First-principles data

GaVO₄ (gallium vanadate) (No. 63)
functional: r2SCAN+rVV10
harmonic average of the effective mass of holes over crystal directions: 1.742 m₀